rutile (titanium dioxide), point defect Y$_\text{Ti}$, charge 0, spin 1/2, about C1 symmetry, nucleus: O with 3 Ti at 1.95 to 1.99 Å, 2.73 Å from the atom with the most spin by DD-PBE0 on HSE06 geometries (remark: the sign means little, as η is near 1) → quadrupole coupling eQVzz/h of ¹⁷O 1.53 MHz
monolayer of MoS2, then modified (S replaced by 2 O: 2.9 per nm²), recoil ejection of SO from the surface, kick along the outward normal to the group SO as a whole, which has 2 S-O bonds to the surface and whose S lies 0.87 Å below the highest atom, 1.40 nm² cell at 0 K, one trajectory after a recoil of 2.449 eV, the departing fragment being the kicked atoms with any ligands that hung on them, less any that have broken away by r2SCAN molecular dynamics (remark: may be off, as the trajectory didn't conserve energy well) → force pulling the departing fragment back (at 19.81 fs) 1.98 eV/Å, force pulling the departing fragment back (at 40.81 fs) 1.15 eV/Å, force pulling the departing fragment back (at 67.81 fs) 0.01 eV/Å, force pulling the departing fragment back (at 103.81 fs) -0.02 eV/Å, force pulling the departing fragment back (at 163.81 fs) -0.27 eV/Å, force pulling the departing fragment back (at 394.8 fs) 0.67 eV/Å
surface reaction AlH(CH$_3$)$_2$(ads) → Al(CH$_3$)$_2$(ads) + H(ads) on Al/Sc-terminated Al$_3$Sc(111) initially covered with 5.2 I adatoms per nm², simulation cell of 1.16 nm² in the surface plane by RPBE//rev-vdW-DF2 (remark: it binds differently on the clean surface) → energy of the transition state less that on the clean surface, both relative to the gas 0.82 eV
3C-silicon carbide, (V$_\text{Si}$–P$_\text{Si}$) defect complex, 3C polytype, charge -1, Cs symmetry, local vibrational mode: the highest of 3, mainly a stretch of C-P by PBEsol at r2SCAN's lattice (remark: may lie within the host's longitudinal optical band) → harmonic wavenumber 979 cm-1
the reaction Co(acac)3* → Co(CH3C(O)CHC(CH2)O)(acac)2* + H* on Co/Si-terminated CoSi(100) precovered with 10.2 H per nm², 1.56 nm² cell, acac: acetylacetonate by optB88-vdW//rev-vdW-DF2 (remark: the same calculation in rev-vdW-DF2 missed its lab check on clean surfaces' barriers) → activation barrier from the adsorbed reactant 1.31 eV, energy of the transition state relative to the gas-phase reactant 0.38 eV
2H-aluminum nitride, point defect Co$_\text{Al}$, charge 0, spin 2, about Cs symmetry, nucleus: N with 3 Al at 1.88 to 1.91 Å and 1 Co at 1.93 Å, 1.93 Å from the atom with the most spin, mean of 3 alike by HSE06 → isotropic ¹⁴N hyperfine coupling a 5.49 MHz, axial ¹⁴N hyperfine coupling b (A∥ = a + 2b) 1.46 MHz, quadrupole coupling eQVzz/h of ¹⁴N 0.66 MHz, field-gradient asymmetry η 0.58, net spin on the atom (in its Voronoi cell) 0.196 electrons, net s spin on the atom (in its PAW sphere) 0.009 electrons
a shorted capacitor of wurtzite Al0.67Sc0.33N (0001) on Mo(110) and under W(110), 8 cation planes thick, ordered alloy with zigzag chains of the rarer cation, bcc Mo and bcc W strained to fit the film, abrupt single-domain model, at the top electrode by PBEsol with a finer k-mesh on r2SCAN+rVV10 geometries (remark: the same calculation in r2SCAN+rVV10 missed its lab check; includes any change in the interface's bonding) → change in the electron barrier on polarization switching (pointing away from the electrode minus toward it) -0.49 eV
hydroxylated wurtzite ZnO(0001), with 5.6 bridging OH per nm², ordered monolayer of the aminosilane C8H21NSi (O-H* + R-SiMe2(NMe2) → O-SiMe2R* + HNMe2, R = butyl), 2.22 molecules/nm², 2 per cell by rev-vdW-DF2 (remark: this kind of calculation missed its lab check; the polar slab has an unscreened field; such changes were mostly too negative) → change in work function on coating (the step in the vacuum level, with no band bending) 0.67 eV
a free-standing (101) film of 6 cation layers cut from rutile (P42/mnm) GeO2, 2×1 cell, with 2 NH3 taken up on each face per 46 Å² cell by PBEsol on r2SCAN+rVV10 geometries (remark: not checked against measurements; sensitive to the arrangement of H) → magnitude of the difference between its faces' vacuum levels 0.00 eV
complex formed between Ga(C$_2$H$_5$)$_3$ and CH$_3$ prior to the gas-phase abstraction yielding Ga(CH$_3$CH)(C$_2$H$_5$)$_2$ and CH$_4$, total electron spin 1/2 by ωB97X-D3(BJ) → entropy at 298 K and 1 bar relative to the separated reactants -126.7 J/(mol K), Ga-C distance (additional bond between the two reactants) 2.56 Å, Ga-C Mayer bond order (additional bond between the two reactants) 0.29, total Hirshfeld charge on the first reactant's atoms -0.13 e, net spin population on the first reactant's atoms 0.17
bare Si(001)-2×1, band of the wag of GeH2 bonded to C and Si (mixed with the rock of CH3 bonded to Ge; one mode per cell) at the reacting site after the step GeH3CH3(g) → GeH2CH3* + H* (at the two atoms of one dimer (bare Si and bare Si)), lateral cell size 2.4 nm² by r2SCAN+rVV10 (remark: the product may have lower forms) → share of the named motion in the band 72 %
adsorbate-free Cu (111) facet, surface Cu atom (bonded to 9 Cu, and to C of the adsorbate; 0.1 Å above the adsorbate-free surface's top heavy atom; one of 3 alike) beside the adsorbed product of the step AlMe2(OiPr) → AlMe(OiPr)* + Me*, surface coverage 1.14 nm⁻² by PBEsol ΔSCF on r2SCAN+rVV10 geometries (remark: its lab check passed, but had no case like this; the product may have lower forms) → core-level Cu 2p3/2 binding energy (from the Fermi level, calibrated to one measured line) 932.65 eV, core-level Cu 2p3/2 binding-energy shift (relative to the substrate's own line) -0.17 eV
lone vanadium atom on a free-standing one-layer 1H-MoTe$_2$ membrane with one missing Te atom in the top face, transition state for permeation through the layer by r2SCAN+rVV10 (remark: the top is a crossing of two electronic states) → height above the sheet's mid-plane -3.18 Å, Bader charge of V 0.88 e, Hirshfeld moment of V 3.15 μB, net spin moment 3 μB, shortest V-Te distance 2.65 Å, shortest V-Mo distance 3.09 Å
α-cristobalite SiO2(101) with 4.9 single silanols per nm², O atom (in CHCoO2; bonded to C and Co; one of 2 alike) of the adsorbed product of the step O-Co(C5H5)* + HCOOH → O-Co(O2CH)* + CpH (earlier: CoCp2 binds at O-H and loses Cp as CpH), coverage 0.61 per nm² by HSE06 ΔSCF on r2SCAN+rVV10 geometries (remark: its lab check passed, but had no case like this; the product may have lower forms) → core-level O 1s binding energy (from the vacuum level of the adsorbate-free surface, calibrated to one measured line) 538.14 eV, core-level O 1s binding-energy shift (relative to the substrate's own line) 0.19 eV
Ge–O bond cleavage in Ge(OGeH$_3$)$_2$(OH)-OGeH$_3$ (a cluster model of GeO$_2$) by H$_2$O$_2$ in aqueous solution with the reagent's O–O bond left intact, plus 3 explicit H2O, etchant conc. 1 M, proceeding associatively by ωB97M-V/C-PCM//B3LYP-D4 (remark: this method missed its lab check; the change with temperature is unreliable) → log10 of the Eyring rate per bond in s⁻¹ (80 °C, 1 mol/L of etchant) 0.8
product complex of the gas-phase ligand exchange Zn(C2H5)2 + Al(N(CH3)2)3 → Zn(N(CH3)2)(C2H5) + Al(N(CH3)2)2(C2H5), multiplicity = 1 by ωB97X-D3(BJ) → entropy at 298 K and 1 bar relative to the separated reactants -191.4 J/(mol K), Zn-N distance (additional bond between the two reactants) 2.06 Å, Zn-N Mayer bond order (additional bond between the two reactants) 0.48, total Hirshfeld charge on the first reactant's atoms 0.02 e
tetragonal HfO$_2$:Al,V (P42/nmc, 9.38% Al and 9.38% V relative to all cations), 0 GPa, Hf$_{26}$Al$_3$V$_3$O$_{64}$ quasirandom supercell, single configuration by r2SCAN+rVV10 (remark: the tetragonal cell is distorted, and is tetragonal only on average) → density 9.310 g/cm³, effective polar phonon frequency 266 cm-1
amorphous InGaZnO$_4$ cooled from the melt at 270 K/ps, Zn atom (with a share of the trapped electrons; neighbours O at 1.90, 1.96 and 2.00 Å; nearest metal Ga at 2.53 Å; 1.83 Å from the defect) at an O vacancy with one H 2.1 Å away (charge -1; as H on metal; the missing O was bonded to 1 Ga and 3 Zn; the metals nearest to the vacant site are Ga at 1.7 Å, Zn at 1.8 Å, Zn at 2.0 Å, Zn at 2.6 Å and Zn at 2.7 Å) by HSE06 ΔSCF on r2SCAN geometries (remark: not checked against measurements; a learned potential made the glass; it may ionize in a larger cell; metals trap two of the electrons, and in HSE06 such forms are almost never as stable as charge +1; includes a lasting rearrangement of the glass; without the cell's charged background, about 0.2 eV higher per unit of positive charge) → core-level Zn 2p binding-energy shift (relative to its element's mean in the defect-free film) -1.31 eV
amorphous In$_2$O$_3$ (a-In$_2$O$_3$), In atom (bonded to 6 O at 2.10 to 2.29 Å) (the higher in coupling of 2 such), defect-free, melt-quenched sample 7 by r2SCAN with semicore states (remark: such values missed their lab check, which had only other elements; a learned potential made the glass) → quadrupole coupling C_Q of ¹¹⁵In 285 MHz
the gas-phase ligand exchange WH(O)2Cl + SiH4 → WH2(O)2 + SiH3Cl by PW6B95-D3(BJ)//ωB97X-D3(BJ) (remark: not checked against measurements) → reaction enthalpy at 298 K 68.6 kJ/mol
titanium disilicide (TiSi$_2$) (space group Fddd), point defect Os$_\text{Si}$ by PBEsol on r2SCAN geometries (remark: not checked against measurements) → solution energy (against bulk Os and bulk Si) 1.81 eV
polar orthorhombic Hf$_{0.5}$Zr$_{0.5}$O$_2$(111) thin film (space group Pca2_1) with iridium (111) top and bottom electrodes shorted together, 6 cation planes thick, ordered alloy, fcc Ir strained to fit the film, abrupt single-domain model, polarization counted from cubic fluorite, with 1/2 O added for each outermost cation at its top interface, polarized toward the top interface by LDA on r2SCAN+rVV10 geometries (remark: not checked against measurements; includes any change in the interface's reconstruction) → energy change from the stoichiometric interface (relative to O2 at 0 K, uncorrected) -2.46 eV per O added
β phase of the c(4×4) reconstruction of clean AlAs(001), reaction PH2C(CH3)3(g) → PHC(CH3)3* + H* (dissociative adsorption) at the two atoms of one dimer (bare As and bare As), block-centre dimer, cell 1.28 nm² by RPBE//r2SCAN+rVV10 (remark: r2SCAN+rVV10 missed its lab check on barriers; other bonds change too) → reverse barrier 0.43 eV
amorphous phase of In-Ga-Zn-O with 4:1:1 cation stoichiometry, O atom (neighbours Ga at 2.01 Å (which has 6 O), In at 2.14 Å (5 O), In at 2.19 Å (6 O)), 1 eV broadening applied, energies calibrated with the experimental ZnO peak, for defect-free quenched realization 5 after reorganising to a lower-energy structure by LAK with a full core hole on r2SCAN geometries (remark: such values missed their lab check; a learned potential made the glass) → peak energy of the O K-edge absorption (5th of 5 peaks) 546.2 eV
magnesium fluoride (MgF$_2$) (space group P4$_2$/mnm), rutile-type, pulled along [001] with all other stress components at zero by r2SCAN → lowest phonon frequency (over a small supercell's wavevectors without the translations, negative if imaginary, at 15% tensile strain) 2.78 THz, lowest phonon frequency (over a small supercell's wavevectors without the translations, negative if imaginary, at 17.5% tensile strain) 1.99 THz
titanium occupying one tungsten site in a single layer of 2H-WSe$_2$ in vacuum with both in-plane lattice constants expanded by 2% by dielectric-dependent range-separated hybrid r2SCAN → highest stable charge 1 e, lowest stable charge -2 e
antipolar orthorhombic (Pbca) ZrO2 with Ce on 6.25% of the cation sites, clamped to the polar phase's (001) plane at +2% biaxial strain, in its own lowest orientation, one quasi-random Zr30Ce2O64 cell by r2SCAN+rVV10 → mean Bader charge of Ce 2.41 e, mean Bader charge of Zr 2.69 e, mean Bader charge of O -1.34 e
bare Pd(111), C atom (in C5MoO5; bonded to O, and to 3 Pd of the surface) of reacted Mo(CO)6 (split into C5MoO5 (on Pd) and CO (on Pd)), coverage 0.95 per nm² by r2SCAN+rVV10 (remark: other products may be lower) → bond length C-O 1.21 Å, shortest bond length C-Pd (to the surface) 2.00 Å, longest bond length C-Pd (to the surface) 2.07 Å, height above the adsorbate-free surface's top heavy atom 1.3 Å
β-Si$_3$N$_4$(0001) surface terminated with 6.0 NH$_2$ and 6.0 NH per nm², band of the symmetric Si-N stretch of NH bonded to two Si (mixed with the motion of the slab's own bonds; bend of SiH bonded to two Cl and N; one mode per cell) at the reacting site after the step N-H* + SiHCl3 → N-SiHCl2* + HCl, lateral cell size 1.5 nm² by PBEsol (remark: not checked against measurements; the product may have lower forms; less sure, as it couples to atoms that were held; rough, from few k-points) → infrared intensity (per cell, summed over both in-plane directions) 93 km/mol
O⁺ + MoOCl$_2$(thf) + 2 e⁻ channel of gas-phase electron-impact ionization of MoO$_2$Cl$_2$(thf), thf: tetrahydrofuran by B2GP-PLYP-D3(BJ)//ωB97X-D3(BJ) (remark: not checked against measurements; a ground state's spin is unsure) → thermochemical threshold energy at 0 K 19.62 eV
Si dangling bond with three N back-bonds plus an added O atom near the interface between Si$_3$N$_4$ and the polar faces of GaN, depth 1.0 Å in a-Si$_3$N$_4$ from interface 2 with the N face (000-1) of GaN by TASK (remark: one site in one model; one charge is only metastable; a lower structure may be missing; the passivant also bonds to other atoms; the same calculation in HSE06 missed its lab check) → transition level above valence band of GaN (0/-1) 0.11 eV
amorphous InZnO_x (In/Zn = 1/3), Zn atom (bonded to 4 O; 3.23 Å from the defect) at an O vacancy holding one H (charge -1; as H on metal; the missing O was bonded to 1 In and 3 Zn; nearest metals Zn at 1.9 Å, Zn at 2.1 Å, Zn at 2.1 Å, In at 2.2 Å and Zn at 3.1 Å) by r2SCAN (remark: such values missed their lab check; a learned potential made the glass; it may ionize in a larger cell; metals trap two of the electrons, and in HSE06 such forms are almost never as stable as charge +1) → quadrupole coupling C_Q of ⁶⁷Zn -26.7 MHz, field-gradient asymmetry η 0.47